Calculated properties

| Compound | Symmetry | System | Method | Surface energy σ [J m⁻²] |
|---|---|---|---|---|
| tetragonal SnAg2BeS4 (100) surface | I-4 | 14.1 Å slab | r²SCAN | 0.78 |
| MnSi2 | I4/mmm | (001) surface, 11.0 Å film | GGA-PBEsol | 2.27 |
| trigonal Cu2Ni3Co (11-20) surface | P3m1 | 7.4 Å slab | EAM (force field) | 1.96 |
| tetragonal AlRh4 (110) surface | I4/m | 4.2 Å slab | GGA-PBEsol | 2.86 |